Calculated properties

According to r2SCAN, Ni3Th9O16 (space group No. 164) has an enthalpy of formation of -3.60 eV atom⁻¹.
According to HSE06, TlIn2AlS4 (space group No. 15) has an enthalpy of formation of -0.76 eV atom⁻¹.
At the r2SCAN+rVV10 level, NaCa2ScSb2N6 (space group No. 12) shows an enthalpy of formation of -0.76 eV atom⁻¹.
At the r2SCAN level, Ca2ScO3 (space group No. 71) shows an enthalpy of formation of -3.13 eV atom⁻¹.